Calculated properties

Formula, Case, Functional, Remark, Adsorption energy (negative if bound) [eV]
H₂S adsorbate on α-quartz SiO₂(0001) with 9.7 F atoms nm⁻², "not dissociated, surface concentration 0.70E14 cm-2", HSE06-D3//r2SCAN+rVV10, not checked against measurements, -0.22
SnCl₄ on the hydroxylated (-111) facet of monoclinic-phase HfO₂ bearing both terminal (2.3 nm⁻²) and bridging (2.3 nm⁻²) OH, "not dissociated, surface concentration 0.76E14 cm-2", HSE06-D3//r2SCAN+rVV10, not checked against measurements; a bond of the surface opens, -2.28